DFT results

Compound & Symmetry & System & Method & Result \\
\hline
Ta2WO7 & Immm & - & r²SCAN+rVV10 & magnetic moment 0.02 μ_B/atom \\
B$_{2}$OS$_{2}$ & No. 164 & ISPIN = 1 & r²SCAN+rVV10 & volume per atom 12.9 Å³/atom \\
Zr$_{2}$TiO$_{6}$ & No. 2 & - & DFT (r2SCAN) & formation enthalpy -3.55 eV per atom \\
FeInWO$_{6}$ & No. 149 & - & r²SCAN+U & crystallographic density D$_{x}$ 7.20 g/cm3; formation energy with respect to competing phases 32 meV atom⁻¹ \\
Hf$_{3}$Co$_{4}$Pd$_{2}$In$_{3}$ & No. 139 & double counting: fixed, bands: r2scan, kelvin: 600 & r²SCAN+DMFT at 600 K with a fixed double counting & relative DMFT spectral weight of the magnetic ions at the poorer gap edge (taken as 0 for no gap or a gap set by a wide band) 0.00 % \\
BaTeO$_{3}$ & No. 11 & (001) slab & DFT (r2SCAN) & VBM depth below vacuum 5.34 eV \\
C$_{2}$SO$_{4}$F$_{4}$ & No. 14 & - & hybrid DFT (HSE06) & calculated minimum direct band gap 8.50 eV \\
Mo$_{3}$Si$_{4}$N$_{9}$ & No. 187 & - & DFT (r2SCAN) & crystallographic density D$_{x}$ 5.25 g/cm3; formation energy with respect to competing phases 16 meV atom⁻¹; E$_{coh}$ per atom 5.92 eV per atom; total DOS at the Fermi energy 0.07 per eV per atom \\